compound  symmetry  case  functional  remark  result
MoB2  P63/mmc  on the lattice of CrB2  r²SCAN  -  ⟨dNN⟩ 1.845 Å; average of the 10 shortest interatomic distances from the Mo site 2.191 Å
LaAgZnAs2  P3m1  -  PET-MAD-S 1.6 (machine-learned potential)  -  lattice thermal conductivity (κxx + κyy + κzz)/3 at 300 K 1.530 W/mK; lattice contribution to the thermal conductivity normal to the c axis at 300 K 1.809 W/mK; c-axis phonon thermal conductivity κph at T = 300 K 0.973 W/mK; isotopically pure lattice thermal conductivity κ_pure at 300 K, averaged over x, y and z 1.532 W/mK
Sc3GaAl2N6  P-3m1  on the lattice of Sc3InAl2N6  SCAN0  -  calculated direct band gap 4.243 eV
PdIn  Pm-3m  -0.8% uniaxial strain along [110]  SevenNet-l3i5 (machine-learned potential)  -  elastic strain energy 0.029 meV per atom; σ (uniaxial, tension positive) -0.065 GPa
Rb2K2HgP2  R-3m  -  r²SCAN  without LO-TO splitting  ω_max(Γ) 328 cm^-1
β-SeO2  Pmc21  +0.8% biaxial strain in the (001) plane  GW (G₀W₀@r²SCAN)  -  calculated band gap 5.64 eV
Cs2Li3I5  C2/m  at 8 GPa  GGA-PBEsol  -  mean atomic volume 27.6 Å3/atom
HfTi3CN3  Pm-3m  on the lattice of HfZr3CN3  HSE03  -  calculated band gap 0.00 eV
Ca3Zn  Pm-3m  on the lattice of Ca3Mg  HSE  without LO-TO splitting  ω_max(Γ) 188 cm^-1
Sr2RuAlO6  Fm-3m  -  SevenNet-0 (machine-learned potential)  not the ground state  mean atomic volume 11.8 Å3/atom
Hg3Zn4Se7  R3  -  GGA-PBEsol  -  mean atomic volume 24.9 Å3/atom
Mg2AuIn  Fm-3m  -  GGA-PBEsol  -  mean atomic volume 19.4 Å3/atom